{"compound": "ordered Ga0.5Al1.5S3", "space_group": "R3", "method": "DFT-PBE", "hole effective mass (harmonic mean over directions) [mₑ]": 0.662, "G_Hill [GPa]": 45.96, "Young's modulus E in the Hill approximation [GPa]": 118.4, "elastic modulus C11 [GPa]": 165.4, "elastic modulus C12 [GPa]": 68.70}
{"compound": "CsAuAgCl3", "space_group": "Ama2", "system": "ε_biax = +3.6% in the (001) plane", "method": "DFT-PBE", "hole effective mass (harmonic mean over directions) [mₑ]": 3.861, "E_strain [meV atom⁻¹]": 2.785, "mean in-plane stress σ∥ (positive = tensile) [GPa]": 0.321}
{"compound": "ordered Mg0.6Zn0.4O", "space_group": "C2/m", "method": "PBE+D4", "remark": "doubtful", "hole effective mass (harmonic mean over directions) [mₑ]": 0.978}
{"compound": "SnGe2SiO8", "space_group": "Immm", "system": "+4.5% uniaxial strain along [001]", "method": "DFT-PBEsol", "hole effective mass (harmonic mean over directions) [mₑ]": 1.462, "E_strain [meV atom⁻¹]": 19.95, "axial stress under uniaxial loading (tensile positive) [GPa]": 14.06}